- GdYAg2Se4 [Cmm2]: DFT-r2SCAN occupation n_4p per Se atom 4.8, occupied Se 4p band centre relative to the VBM -2.68 eV
- Yb3Ga4Ge6 [C2/m]: DFT-r2SCAN occupation n_4p per Ga atom 2.0, centre of gravity of the occupied Ga 4p states with respect to the Fermi energy -4.22 eV, occupation n_4s per Ge atom 1.2, centre of gravity of the occupied Ge 4s states with respect to the Fermi energy -9.16 eV, occupation n_4p per Ge atom 2.8, centre of gravity of the occupied Ge 4p states with respect to the Fermi energy -3.48 eV
- Cs3NaU3Se8 [R-3m]: r²SCAN+rVV10 occupation n_5p per Cs atom 6.0, occupied Cs 5p band centre relative to the VBM -9.22 eV, occupation n_6d per U atom 2.3, occupation n_5f per U atom 2.9, occupied U 5f band centre relative to the VBM -0.85 eV, occupation n_4p per Se atom 4.6
- SrCoZn2Ga [P4/mmm]: DFT-r2SCAN occupation n_4p per Ga atom 2.9, centre of gravity of the occupied Ga 4p states with respect to the Fermi energy -2.65 eV